Computed values

| compound | symmetry | case | functional | remark | result |
|---|---|---|---|---|---|
| PbAl2ZrO6 | R32 | - | DFT-PBEsol | - | ΔEf -2.6 eV/atom |
| ordered Cd0.5Zn0.5HF | Cmmm | - | vdW-DF-C09 | doubtful: it includes the strain energy of another functional's geometry | ΔEf -1.0 eV/atom |
| Ta2WRu | P4/mmm | - | PET-OMat-S (machine-learned potential) | - | mean atomic volume 17 Å3/atom |
| Te | Pm-3m | started as R-3m | DFT (LDA) | - | density of states within about 0.2 eV of the Fermi energy 0.536 states/eV per atom; ⟨vF⟩ 16.42 10⁵ m/s; relative energy vs. the C2/m polymorph 0.00 meV atom⁻¹ |